Simulation summary

## ScWB4 (Immm, no. 71)
r2SCAN meta-GGA results
bulk modulus: 271 GPa

## ScVC2 (P63/mmc)
r2SCAN meta-GGA results
bulk modulus: 214 GPa

## CaCu2GaS4 (I-42m, no. 121)
r2SCAN meta-GGA results
bulk modulus: 65 GPa

## Mg(VO)2(PO4)2 (P2_1/c, no. 14)
r2SCAN+U results
bulk modulus: 105 GPa

## Hg2Os2O7 (Fd-3m)
r2SCAN meta-GGA results
bulk modulus: 192 GPa

## ScRhSb (F-43m, no. 216)
r2SCAN meta-GGA results
bulk modulus: 123 GPa

## AgAu6Bi (P4/mmm, no. 123)
r2SCAN meta-GGA results
bulk modulus: 121 GPa

## Hf3Zr2Mn (Cmmm)
r2SCAN meta-GGA results
bulk modulus: 115 GPa

## K2MnCl2F2 (I4/mmm, no. 139)
r2SCAN+U results
bulk modulus: 33 GPa

## BaAl2Si2 (Pnma)
r2SCAN meta-GGA results
bulk modulus: 62 GPa

## BiSc3Te2 (Immm)
r2SCAN+rVV10 results
bulk modulus: 68 GPa

## Sc5Zn3 (P4/mmm, no. 123)
r2SCAN meta-GGA results
bulk modulus: 72 GPa

## Zr2Ta3Ru (P6_3/mmc, no. 194)
r2SCAN meta-GGA results
bulk modulus: 179 GPa

## Ti2NiRu (P4/mmm, no. 123)
r2SCAN meta-GGA results
bulk modulus: 194 GPa

## V5C2 (C2/c, no. 15)
r2SCAN meta-GGA results
bulk modulus: 264 GPa

## C18H26CuN4O4 (P-1)
r2SCAN+rVV10 results
bulk modulus: 14 GPa

## RhSbSe4 (C2/m, no. 12)
r2SCAN+rVV10 results
bulk modulus: 41 GPa

## La2Rh4CuSb3 (P-4m2)
r2SCAN meta-GGA results
bulk modulus: 129 GPa

## Sr14Al8Ge3 (R-3, no. 148)
r2SCAN meta-GGA results
bulk modulus: 31 GPa

## C14H14N4O4 (P-1, no. 2)
r2SCAN+rVV10 results
bulk modulus: 20 GPa

## ScRhAl (Imma, no. 74)
r2SCAN meta-GGA results
bulk modulus: 140 GPa

## FeRh4Zn2In (P4/mmm, no. 123)
r2SCAN meta-GGA results
bulk modulus: 194 GPa

## Cu3Ga3Te4Se2 (Cc, no. 9)
r2SCAN+rVV10 results
bulk modulus: 62 GPa

## Ba4ZrV3O12 (C2, no. 5)
r2SCAN+U results
bulk modulus: 122 GPa

## AgZnAlF6 (P-31c, no. 163)
r2SCAN meta-GGA results
bulk modulus: 60 GPa

## Na2O2 (P-62m, no. 189)
r2SCAN meta-GGA results
bulk modulus: 57 GPa

## Zr5S4 (I4/m)
r2SCAN meta-GGA results
bulk modulus: 95 GPa

## CoC8O4F4·4H2O (P-1, no. 2)
r2SCAN+U+rVV10 results
bulk modulus: 30 GPa

## La5YN5 (C2/m, no. 12)
r2SCAN meta-GGA results
bulk modulus: 105 GPa

## ScCrS3 (R-3, no. 148)
r2SCAN meta-GGA results
bulk modulus: 94 GPa

## Be5Te3Se2 (I-4m2)
r2SCAN meta-GGA results
bulk modulus: 66 GPa

## Mg3HfPd4 (I4/mmm, no. 139)
r2SCAN meta-GGA results
bulk modulus: 114 GPa